With RPA@r2SCAN, we obtain for Pd3Al2GaO6 (C2/m) an E_mix (ref. PdGaO2 and PdAlO2, both R-3m) of -11.22 meV per atom.